Calculations on the reaction of SnCl2 with SiH2Cl2 to form Sn(SiHCl2)Cl and HCl in the gas phase with CCSD(T)//ωB97X-D3(BJ) (remark: not checked against measurements) yield a ΔH_rxn at 298 K of 129.1 kJ mol⁻¹.
Calculations on the gas-phase insertion pathway from RhCl(CO)2 + GeH2 to Rh(GeH2Cl)(CO)2 with ωB97M-V//ωB97X-D3(BJ) (remark: this method missed its lab check on transition metals' reaction enthalpies; the bond is only partly broken in the product) yield a ΔH_rxn at 298 K of -242.4 kJ mol⁻¹, a Δ_rG(100 °C, 1 bar) of -179.5 kJ mol⁻¹, a Δ_rG(200 °C, 1 bar) of -162.4 kJ mol⁻¹, a Δ_rG(300 °C, 1 bar) of -145.3 kJ mol⁻¹ and a Δ_rG(400 °C, 1 bar) of -128.3 kJ mol⁻¹.
Calculations on the gas-phase oxygen atom transfer (OAT) reaction of RhCl(PF3)2 with N2O forming RhOCl(PF3)2 and N2 with r2SCAN-D4//ωB97X-D3(BJ) (remark: the same calculation in ωB97M-V missed its lab check on transition metals' reaction enthalpies; a species has a lower, rearranged form) yield a ΔH_rxn at 298 K of -50.1 kJ mol⁻¹.
With PW6B95-D3(BJ)//ωB97X-D3(BJ), we obtain for the gas-phase proton-transfer ligand exchange between SnCl2 and HN(CH3)2 forming Sn(N(CH3)2)Cl + HCl a ΔH_rxn at 298 K of 75.5 kJ mol⁻¹.
With r2SCAN-D4//ωB97X-D3(BJ), we obtain for the gas-phase protolysis Pt(CH3)3Cp + HI → Pt(CH3)2CpI + CH4 (remark: the same calculation in ωB97M-V missed its lab check on transition metals' reaction enthalpies) a ΔH_rxn at 298 K of -115.9 kJ mol⁻¹.
Calculations on the protolytic elimination of CH4 from Ta(CH3)3Cl2 + CH3OH to form Ta(CH3O)(CH3)2Cl2 in the gas phase with ωB97M-V//ωB97X-D3(BJ) (remark: this method missed its lab check on transition metals' reaction enthalpies) yield a ΔH_rxn at 298 K of -175.0 kJ mol⁻¹, a Δ_rG(100 °C, 1 bar) of -169.1 kJ mol⁻¹, a Δ_rG(200 °C, 1 bar) of -167.2 kJ mol⁻¹, a Δ_rG(300 °C, 1 bar) of -165.3 kJ mol⁻¹ and a Δ_rG(400 °C, 1 bar) of -163.2 kJ mol⁻¹.
With PW6B95-D3(BJ)//ωB97X-D3(BJ), we obtain for the gas-phase protolysis InCp + CH3C(O)OH → In(CH3C(O)O) + CpH a ΔH_rxn at 298 K of 7.7 kJ mol⁻¹.
With r2SCAN-D4//ωB97X-D3(BJ), we obtain for the abstraction SiH(CH3)3(g) + NH2(g) → Si(CH3)3(g) + NH3(g) a ΔH_rxn at 298 K of -53.0 kJ mol⁻¹.